r2SCAN meta-GGA run on Mg4Pd6SnPb (space group C2/m) finished: crystal density = 8.781 g/cc, average nearest-neighbor distance = 2.731 Å, unit-cell edge length a = 13.64 Å, cell length b = 4.547 Å, lattice parameter c = 7.921 Å, interaxial angle β in the conventional cell = 125.2 degrees
DFT (PBEsol) run on CaV2O5 (space group Pmmn, #59), point defect Al_V, 1 out of 8 (remark: doubtful) finished: total magnetization of the cell = 0.499 μB, maximum site-projected spin moment = 0.652 μB
HSEsol run on Zr4C2TeSe (space group P-6m2), (11-20) surface, 3.5 Å film finished: electronic DOS in a window of about ±0.2 eV centered on the Fermi energy = 0.589 states/eV per atom
DFT-LDA run on ordered Cd0.5Hg0.5Se0.5Te0.5 (space group Pmc2_1, #26), (110)-oriented surface, slab thickness = 7.7 Å finished: VBM depth below vacuum = 5.47 eV
DFT (PBEsol) run on TiNbCAs (space group P-3m1, #164), neutral point defect C_Ti, 32-atom simulation cell finished: electronic DOS in a window of about ±0.4 eV centered on the Fermi energy = 0.407 states/eV per atom
WC run on TaRu5 (space group C2/c) finished: electronic DOS in a window of about ±0.4 eV centered on the Fermi energy = 1.001 states/eV per atom
HSE06 hybrid DFT run on Y2CN2O2 (space group P-3m1, #164), (11-20)-oriented surface, slab thickness = 9.2 Å finished: VBM depth below vacuum = 5.26 eV
PET-MAD-S 1.6+D3(BJ) (machine-learned potential) run on Hg7BiO8 (space group P1, #1), intermediate pair finished: defect pairing energy (negative when pairing is favourable) = 0.156 eV